Cu2HgGeS2Te2 in Fmm2, (110) surface, 14.5 Å film; SG4 (remark: doubtful: the cells may differ in a second way, such as a distortion that only some of them made, so their differences needn't come from the stated change); ionization potential: 5.0 eV
In2PSb(1 1 0) surface in I-42d, tetragonal, film 4.4 angstroms in thickness; r2SCAN+D3(BJ); ionization potential: 5.3 eV
VNi2PO7 in Cm, monoclinic, neutral vanadium-on-Ni antisite defect, 33-atom supercell, elemental reference states; DFT (PBEsol) (remark: doubtful); formation energy: -3.5 eV
YLaBC2(1 0 0) surface in I4mm, tetragonal, film 11.2 angstroms in thickness; r2SCAN meta-GGA (remark: doubtful: the cells may differ in a second way, such as a distortion that only some of them made, so their differences needn't come from the stated change); work function: 3.6 eV
CdIn2Se4 in I41/amd, Sn substituting for In, 1 in 8; r2SCAN+rVV10; substitution energy: 1.1 eV
Ba3SiO5 in I4/mcm, Lu substituting for Ba (8-fold site), 1 in 12; DFT (PBEsol); substitution energy: 1.3 eV
Ni3IrB2 in C2/m, monoclinic; DFT (PBEsol); density of states within about 0.4 eV of the Fermi level: 0.586 states/eV per atom; shear modulus (Hill average): 52.52 GPa; Young's modulus (Hill average): 147.7 GPa; Poisson's ratio (Hill average): 0.406; longitudinal speed of sound in a polycrystal: 5.577 km/s; transverse speed of sound in a polycrystal: 2.213 km/s
AuFeLa3(0 1 0) surface in C2/m, monoclinic, film 3.8 angstroms in thickness; HISS (remark: doubtful: it includes the strain energy of another functional's geometry); surface energy: 1.0 J/m²
MnLa2MgO6(11-20) surface in R-3, rhombohedral, film 8.2 angstroms in thickness; r2SCAN+rVV10 (remark: doubtful: it includes the strain energy of another functional's geometry); surface energy: 1.6 J/m²
GaCuV2(0 0 1) surface in P2_1/m, monoclinic, film 8.3 angstroms in thickness; vdW-DF3-opt1; work function: 5.2 eV
CuMgAg2Sc4 in Amm2, orthorhombic; r2SCAN meta-GGA; density of states within about 0.4 eV of the Fermi level: 0.794 states/eV per atom
CdAuCs2O in P-1, triclinic; DFT (PBEsol); density of states within about 0.4 eV of the Fermi level: 0.202 states/eV per atom